| crystal | space group | system | method | remark | result |
|---|---|---|---|---|---|
| AgAl5 | C2/m, monoclinic | - | rev-vdW-DF2 | - | calculated band gap Eg 0.00 eV |
| BaSrCa2S8 | P2, monoclinic | - | DFT-PBEsol | - | cell volume per atom 24.6 Å³/atom |
| Ru5GeSi4 | P4/mmm, tetragonal | - | DFT-r2SCAN | - | ab-plane electron-phonon resistivity at 300 K 4.992 micro-ohm cm; phonon contribution to the c-axis resistivity at 300 K 6.010 micro-ohm cm; electron-phonon coupling strength λ 0.167; conduction-electron mean free path at 300 K 36.00 nm |
| Mn2FeAl | P4/mmm, tetragonal | - | HISS | doubtful: it relaxed to a cell whose proportions differ from the given one's by over 8%; without LO-TO splitting | top zone-centre optical mode 301 cm⁻¹ |
| LiIrSSe | R3m, rhombohedral | - | DFT-PBEsol | - | frequency of the lowest Γ-point optical mode (negative values denote imaginary frequencies) -126.4 cm⁻¹ |
| In2AsSb | Pmm2, orthorhombic | - | DFT (LDA) | - | cell volume per atom 30.3 Å³/atom |
| Mn2CoZn | P4mm | - | HSE12s | doubtful; without LO-TO splitting | top zone-centre optical mode 211 cm⁻¹ |
| Ti2Ru5Ir | Amm2, orthorhombic | - | DFT-HSE06 | - | density of states within about 0.2 eV of the Fermi energy 0.668 states/eV per atom |
| HgBeC4N4S4 | I-4, tetragonal | - | DFT-PBEsol | - | εs 5.1 |
| La3As2Bi | P-3m1 | on the lattice of Y3As2Bi | DFT-HSE06 | without LO-TO splitting | top zone-centre optical mode 216 cm⁻¹ |
| Cd2Zn2SSe3 | Amm2, orthorhombic | - | DFT-HSE06 | - | calculated band gap Eg 1.85 eV |
| Nb3ReS8 | R3m, rhombohedral | - | r2SCAN+D3(BJ) | - | calculated band gap Eg 0.43 eV |